Calculated properties

With r2SCAN+rVV10, we obtain for the (010) facet of SiPF7 [P1] a specific surface energy of 0.11 J/m2.

With r²SCAN, we obtain for the (101) surface of C54 NbSi2 [Fddd] a specific surface energy of 1.82 J/m2.

With r2SCAN+rVV10, we obtain for the (10-1) facet of PbAs2Te4 [C2/c] a specific surface energy of 0.28 J/m2.

With r2SCAN+U, we obtain for the (0001) surface of LiLuMo3O8 [P63mc] (remark: may be polar) a specific surface energy of 1.67 J/m2.

Calculations on the (110) facet of PdSi64 [P-43m] with r²SCAN (remark: may be polar) yield a specific surface energy of 1.64 J/m2.

Calculations on the (100) facet of HgGa2SiSb4 [I-42m] with r²SCAN yield a specific surface energy of 0.53 J/m2.

With r2SCAN+rVV10, we obtain for the (001) facet of Ca2(O2)F2 [C2/m] a specific surface energy of 0.57 J/m2.

With r2SCAN+rVV10, we obtain for the (101) facet of In4GaN5 [P42/mnm] a specific surface energy of 1.51 J/m2.

Calculations on the (130) surface of Cu3TeSe2 [Imm2] with r²SCAN yield a specific surface energy of 0.33 J/m2.

With r2SCAN+rVV10, we obtain for the (001) facet of KMoOCl2F3 [P-1] a specific surface energy of 0.10 J/m2.

With r²SCAN, we obtain for the (021) surface of ZrRuSi2 [Cmcm] a specific surface energy of 1.60 J/m2.

Calculations on the (310) facet of CaY4BiSe4 [I4/m] with r2SCAN+rVV10 yield a specific surface energy of 0.66 J/m2.

Calculations on the (100) facet of Cu2CdGeTe2S2 [C2] with r²SCAN yield a specific surface energy of 0.30 J/m2.

With r²SCAN, we obtain for the (0001) facet of BaNi3Ge2 [P63/mmc] (another cut, no spin) a specific surface energy of 1.12 J/m2.

With r²SCAN, we obtain for the (110) facet of Ba2Hg(BO3)2 [Pbcn] a specific surface energy of 0.42 J/m2.

Calculations on the (0001) facet of Y2Hg9Ge4F24 [P-3] with r2SCAN+D4 yield a specific surface energy of 0.16 J/m2.

With r²SCAN, we obtain for the (100) facet of Cu2AuVSe4 [P-42c] (remark: may be polar) a specific surface energy of 0.51 J/m2.

With r2SCAN+rVV10, we obtain for the (210) facet of ScTe4 [P4/mcc] a specific surface energy of 0.37 J/m2.

With r²SCAN, we obtain for the (103) facet of HgCd3Sb3As2P3 [P21] a specific surface energy of 0.48 J/m2.

With r²SCAN, we obtain for the (112) surface of Pd3Ag2Au3 [I-4m2] a specific surface energy of 1.31 J/m2.

Calculations on the (110) facet of NiZnAl4 [P4/mcc] (no spin) with r²SCAN yield a specific surface energy of 1.12 J/m2.

Calculations on the (110) facet of (ClF2)(PF6) [P-1] with r2SCAN+rVV10 yield a specific surface energy of 0.13 J/m2.

Calculations on the (120) facet of LaSiP3 [Pna21] with r²SCAN yield a specific surface energy of 0.67 J/m2.

With r2SCAN+rVV10, we obtain for the (310) facet of spinel CoRh2S4 a specific surface energy of 1.39 J/m2.